DFT results

At the r²SCAN level, a Ga atom (bonded to 5 O; 3.94 Å from the defect) at an O vacancy holding one H (charge +1; as H on metal; the missing O was bonded to 1 Ga and 2 Zn; nearest metals Ga at 1.7 Å, Zn at 2.2 Å, Zn at 2.3 Å, Ga at 3.2 Å and Ga at 3.4 Å) in amorphous InGaZnO4 (a-InGaZnO4) (remark: such values missed their lab check; a learned potential made the glass) shows a ⁷¹Ga quadrupole coupling constant (C_Q) of 25.7 MHz and an EFG asymmetry parameter η of 0.53.